Within HSE06 (relaxed in HSE06), one added water molecule (whole or as two hydroxyls) in amorphous In-Zn oxide (In:Zn = 1:5) (at a site beside a void where it rests at charge 0 as two hydroxyls, with O bonded to Zn at 1.94 Å, Zn at 2.08 Å, Zn at 2.12 Å, and O bonded to Zn at 1.95 Å, Zn at 1.99 Å, Zn at 2.44 Å) (remark: a learned potential made the glass; not checked against measurements, and a related check on crystals missed; one site in one model; includes a lasting rearrangement of the glass) is found to have a ΔE(molecule → 2 OH) of -0.92 eV.
absorbed moisture (a single H2O, molecular or as two -OH groups) in amorphous indium-gallium-zinc oxide with a metal atom ratio of 3:1:2 (at a site beside a void where it rests at charge 0 as two hydroxyls, with O bonded to Zn at 1.97 Å, Zn at 2.04 Å, In at 2.34 Å, and O bonded to Zn at 1.95 Å, Zn at 2.16 Å, In at 2.28 Å) was studied in HISS (remark: a learned potential made the glass; not checked against measurements, and a related check on crystals missed; one site in one model; includes a lasting rearrangement of the glass), where its ΔE(molecule → 2 OH) equals -0.05 eV.
Within HISS, an H2O impurity (one molecule, intact or as two OH) in amorphous InGaZnO4 from a 270 K/ps quench (at a site beside a void where it rests at charge 0 as two hydroxyls, with O bonded to Ga at 1.99 Å, Zn at 2.02 Å, Zn at 2.03 Å, and O bonded to Ga at 2.03 Å, In at 2.26 Å, In at 2.46 Å) (remark: a learned potential made the glass; not checked against measurements, and a related check on crystals missed; one site in one model) is found to have a ΔE(molecule → 2 OH) of -0.80 eV.
Within HSE06 (relaxed in HSE06), one added water molecule (whole or as two hydroxyls) in amorphous In-Ga oxide (In:Ga = 1:1) (at a site beside a void where it rests at charge 0 as two hydroxyls, with O bonded to In at 2.15 Å, Ga at 2.19 Å, In at 2.34 Å, and O bonded to In at 2.21 Å, In at 2.29 Å) (remark: a learned potential made the glass; not checked against measurements, and a related check on crystals missed; one site in one model) is found to have a ΔE(molecule → 2 OH) of -0.23 eV.
Within r²SCAN, amorphous In2O3 with one added water molecule (intact or forming two hydroxyl groups) (at a site beside a void where it rests at charge 0 as two hydroxyls, with O bonded to In at 2.18 Å, In at 2.22 Å, In at 2.27 Å, and O bonded to In at 2.19 Å, In at 2.20 Å, In at 2.35 Å) (remark: a learned potential made the glass; not checked against measurements, and a related check on crystals missed; one site in one model) is found to have a ΔE(molecule → 2 OH) of -0.22 eV.
one added water molecule (whole or as two hydroxyls) in amorphous Ga-Zn oxide (Ga:Zn = 5:1) (at a site beside a void where it rests at charge 0 as two hydroxyls, with O bonded to Ga at 1.91 Å, Zn at 2.08 Å, and O bonded to Ga at 1.95 Å, Zn at 2.08 Å, Ga at 2.09 Å) was studied in HISS (remark: a learned potential made the glass; not checked against measurements, and a related check on crystals missed; one site in one model), where its ΔE(molecule → 2 OH) equals -0.48 eV.
one added water molecule (whole or as two hydroxyls) in amorphous In-Ga-Zn oxide (In:Ga:Zn = 2:1:2) (at a site beside a void where it rests at charge 0 as two hydroxyls, with O bonded to In at 2.11 Å, In at 2.22 Å, and O bonded to Ga at 1.85 Å, In at 2.16 Å) was studied in DD-PBE0 (remark: a learned potential made the glass; not checked against measurements, and a related check on crystals missed; one site in one model), where its ΔE(molecule → 2 OH) equals -0.34 eV.
one added water molecule (whole or as two hydroxyls) in amorphous In-Ga-Zn oxide (In:Ga:Zn = 1:3:2) (at a site beside a void where it rests at charge 0 as two hydroxyls, with O bonded to Zn at 2.03 Å, Zn at 2.07 Å, In at 2.17 Å, and O bonded to Zn at 1.98 Å, Ga at 2.03 Å) was studied in HSE (remark: a learned potential made the glass; not checked against measurements, and a related check on crystals missed; one site in one model; includes a lasting rearrangement of the glass), where its ΔE(molecule → 2 OH) equals -0.33 eV.
Within DD-PBE0, absorbed moisture (a single H2O, molecular or as two -OH groups) in amorphous indium-gallium-zinc oxide with a metal atom ratio of 1:2:1 (at a site beside a void where it rests at charge 0 as two hydroxyls, with O bonded to Ga at 1.94 Å, Zn at 2.23 Å, In at 2.29 Å, and O bonded to Ga at 2.10 Å, Ga at 2.13 Å, Zn at 2.44 Å) (remark: a learned potential made the glass; not checked against measurements, and a related check on crystals missed; one site in one model) is found to have a ΔE(molecule → 2 OH) of -0.03 eV.
Within HSE06 (relaxed in HSE06), absorbed moisture (a single H2O, molecular or as two -OH groups) in amorphous indium-gallium-zinc oxide with a metal atom ratio of 3:2:1 (mean over sites beside voids) (remark: a learned potential made the glass; not checked against measurements, and a related check on crystals missed) is found to have a ΔE(molecule → 2 OH) of -0.51 eV.
Within HSE, absorbed moisture (a single H2O, molecular or as two -OH groups) in amorphous indium-gallium-zinc oxide with a metal atom ratio of 5:1:6 (at a site beside a void where it rests at charge 0 as two hydroxyls, with O bonded to In at 2.16 Å, In at 2.23 Å, Zn at 2.42 Å, and O bonded to In at 2.17 Å, Zn at 2.19 Å, In at 2.25 Å) (remark: a learned potential made the glass; not checked against measurements, and a related check on crystals missed; one site in one model; includes a lasting rearrangement of the glass) is found to have a ΔE(molecule → 2 OH) of -0.84 eV.
absorbed moisture (a single H2O, molecular or as two -OH groups) in amorphous indium-gallium-zinc oxide with a metal atom ratio of 1:1:2 (at a site beside a void where it rests at charge 0 as two hydroxyls, with O bonded to Zn at 1.94 Å, Zn at 2.00 Å, In at 2.35 Å, and O bonded to Zn at 2.05 Å, In at 2.21 Å) was studied in HISS (remark: a learned potential made the glass; not checked against measurements, and a related check on crystals missed; one site in one model; includes a lasting rearrangement of the glass), where its ΔE(molecule → 2 OH) equals -1.09 eV.